Calculated properties

According to Stillinger-Weber (force field), CdZnTeSe in R3m (remark: doubtful: the cell and its end members may not have kept one structure) has a CdZnTe2–CdZnSe2 mixing energy (R3m endmembers as reference) of 66.49 meV per atom.

According to Stillinger-Weber (force field), Cd2Zn2Te3Se in R3m (remark: doubtful: the cell and its end members may not have kept one structure) has a CdZnTe2–CdZnSe2 mixing energy (R3m endmembers as reference) of 40.89 meV per atom.